First-principles data

gaseous Ge(MeCp)2, name: bis(methylcyclopentadienyl)germanium / ωB97M-V//ωB97X-D3(BJ) / Ge(4p) character of the attached electron's orbital in the anion's rearranged structure 87 % / C(2p) character of the attached electron's orbital in the anion's rearranged structure 10 % / r_rms of the excess-electron orbital (rearranged anion) 2.1 Å